First-principles data

formula; system; theory; remark; trap energy ET − EV for the +1/0 transition, with respect to the Si0.25Ge0.75 valence band [eV]
a Ge dangling bond (backed by two Si and one Ge) near the interface of SiO2 on relaxed Si0.25Ge0.75(001); 0.9 Å into the Si0.25Ge0.75 from interface 1; HSE06; "one site in one model; one charge is only metastable; this method failed its lab check on Si and SiC"; -0.44